Simulation summary

Within r²SCAN + spin-orbit coupling, valence-band holes in perovskite calcium metaplumbate (remark: The undoped crystal's own electrons and holes change the coefficient by 10 μV/K or more up to 10¹⁸ per cm³ at 900 K, and the second set's often at heavier doping and lower temperature too. Those values hang on the gap, and on giving electrons and holes the same relaxation time. r2SCAN usually makes a gap too narrow. HSE06 gives these bands a gap of 1.70 eV) is found to have a S (300 K, doping 1e+18 cm⁻³) of 633 μV K⁻¹, a S (300 K, doping 1e+19 cm⁻³) of 437 μV K⁻¹, a S (300 K, doping 1e+20 cm⁻³) of 258 μV K⁻¹ and a S (300 K, doping 1e+21 cm⁻³) of 116 μV K⁻¹. Electron carriers in wurtzite gallium antimonide was studied in r²SCAN + spin-orbit coupling (remark: The undoped crystal's own electrons and holes change the coefficient by 10 μV/K or more up to 10¹⁸ per cm³ at 600 K and up to 10¹⁹ at 900 K, and the second set's often at heavier doping and lower temperature too. Those values hang on the gap, and on giving electrons and holes the same relaxation time. r2SCAN usually makes a gap too narrow. HSE06 gives these bands a gap of 0.50 eV), where its S (300 K, doping 1e+18 cm⁻³) equals -292 μV K⁻¹, its S (300 K, doping 1e+19 cm⁻³) equals -120 μV K⁻¹ and its S (300 K, doping 1e+20 cm⁻³) equals -75 μV K⁻¹. Electron carriers in silver indium telluride [No. 115] was studied in r²SCAN + spin-orbit coupling (remark: The undoped crystal's own electrons and holes change the coefficient by 10 μV/K or more up to 10¹⁸ per cm³ at 600 K and up to 10¹⁹ at 900 K, and the second set's often at heavier doping and lower temperature too. Those values hang on the gap, and on giving electrons and holes the same relaxation time. r2SCAN usually makes a gap too narrow. HSE06 gives these bands a gap of 0.45 eV), where its S (300 K, doping 1e+18 cm⁻³) equals -118 μV K⁻¹, its S (300 K, doping 1e+19 cm⁻³) equals -64 μV K⁻¹ and its S (300 K, doping 1e+20 cm⁻³) equals -51 μV K⁻¹. Electrons in rock-salt PbSe [Fm-3m] was studied in r²SCAN + spin-orbit coupling (remark: The undoped crystal's own electrons and holes change the coefficient by 10 μV/K or more up to 10¹⁸ per cm³ at 300 K, up to 10¹⁹ at 600 K and up to 10¹⁹ at 900 K, and the second set's often at heavier doping and lower temperature too. Those values hang on the gap, and on giving electrons and holes the same relaxation time. r2SCAN usually makes a gap too narrow. HSE06 gives these bands a gap of 0.14 eV), where its S (300 K, doping 1e+18 cm⁻³) equals -166 μV K⁻¹, its S (300 K, doping 1e+19 cm⁻³) equals -108 μV K⁻¹ and its S (300 K, doping 1e+20 cm⁻³) equals -51 μV K⁻¹.